The reaction Zn-O-H* + SiH3(NiPr2) → Zn-O-SiH3* + HNiPr2 (next cycle's ligand exchange; following O-H* + ZnMe2 → O-ZnMe* + CH4 and then O-ZnMe* + H2O → O-Zn(OH)* + CH4; the grafted Zn is bonded to one O and one OH of the surface) on (101) surface of α-cristobalite SiO2 with 4.9 Q³ silanols per nm² (cell area 1.63 nm²) was studied in HSE06-D3(BJ)//r2SCAN+rVV10 (remark: r2SCAN+rVV10 missed its lab check on barriers; a barrierless path may exist; a lower path may exist; the reference surface relaxed to a lower form), where its ΔE‡ relative to the adsorbed reactants equals 0.53 eV, its ETS relative to the separated reactants equals -0.25 eV, its backward activation energy from the adsorbed product complex equals 0.80 eV and its largest energy rise from any state to any later state along the reaction coordinate, including product desorption equals 0.53 eV. The etch step (*Si)2(*SiI)SiI + H2O(g) + H2O(g) → (*Si)2(*SiI)Si(OH) + HI(g) + H2O(g) (H2O replacing I, with a second H2O as the proton's relay) on I-Si(100) surface (2×1, 1 I on each dimer atom) (cell area 1.18 nm²) was studied in HSE06-D3(BJ)//r2SCAN+rVV10 with a ωB97M-V cluster correction (remark: r2SCAN+rVV10 missed its lab check on barriers; a higher saddle may lie on the way; includes the strain of a crowded layer), where its reaction barrier measured from the adsorbed initial state equals 1.21 eV and its barrier height relative to the separated reactants equals 0.65 eV. The etch step (*N)2(*NH)Si(NH2) + HF(g) + H2O(g) → (*N)2(*NH)SiF + H2O(g) + NH3(g) (HF replacing NH2, with H2O as the proton's relay) on NH2/NH-terminated β-Si3N4(0001) (6.0 and 6.0 nm⁻², respectively) (1.50 nm² supercell) was studied in ωB97M-V//r2SCAN+rVV10 with a CCSD(T) cluster correction (remark: r2SCAN+rVV10 missed its lab check on barriers; a lower path may exist), where its reaction barrier with respect to the adsorbed reactant equals 1.14 eV, its TS energy relative to separated reactants equals -0.14 eV and its backward barrier from the adsorbed product state equals 1.66 eV. Within r2SCAN+rVV10, the etch step (*Ge)2GeCl2 + Cl(g) → (*Ge)GeCl3 + *Ge• (Cl• breaking the Ge-Ge back bond; once the site has reacted with 1 HCl) on (111) surface of germanium with one H atop every top-layer Ge atom (1.25 nm² supercell) (remark: this method missed its lab check on barriers; a barrierless path may exist; its electronic state is in doubt; semilocal DFT tends to lower or remove radicals' barriers) is found to have an energy barrier from the start of the reaction path of 0.02 eV, an Eb,rev of 0.06 eV and an effective activation energy Ea,eff (largest uphill climb from any state to a later one) of 0.02 eV. The reaction H2(g) + Cl* → H* + HCl(g) (exchange with a surface group; the molecule's H atom bonds to the surface group's Cl atom, and the rest of the molecule stays on the surface) at a surface Ga atom on GaAs(001)-c(4×4)α, otherwise clean (neighbouring As bonded to H, the block's central dimer, 1.28 nm² in-plane cell) was studied in HSE06-D3(BJ)//r2SCAN+rVV10 (remark: not checked against measurements), where its activation energy with respect to the adsorbed reactant equals 1.62 eV, its transition state energy with respect to the isolated reactants equals 1.51 eV, its backward barrier from the adsorbed products equals 0.69 eV and its overall barrier height, largest energy difference between any state and a later, higher one, counting desorption equals 1.62 eV. The reaction O-H* + (O)2Ta(NtBu)(NEt2)* → (O)3Ta(NtBu)* + HNEt2 (later ligand exchange; following O-H* + Ta(NtBu)(NEt2)3 → O-Ta(NtBu)(NEt2)2* + HNEt2 and then O-H* + O-Ta(NtBu)(NEt2)2* → (O)2Ta(NtBu)(NEt2)* + HNEt2; the grafted Ta is bonded to two O and one OH of the surface) on hydroxylated α-Al2O3(0001) with 15.3 bridging OH per nm² (cell area 1.37 nm²) was studied in r2SCAN+rVV10 (remark: this method missed its lab check on barriers), where its activation energy equals 0.26 eV, its backward activation energy from the adsorbed product complex equals 0.72 eV and its largest energy rise from any state to any later state along the reaction coordinate, including product desorption equals 1.07 eV.